First-principles data

| compound | space group | theory | volume [Å³ per atom] |
|---|---|---|---|
| hafnium zinc germanide (Hf2ZnGe) | P21/m | DFT (r2SCAN) | 18.1 |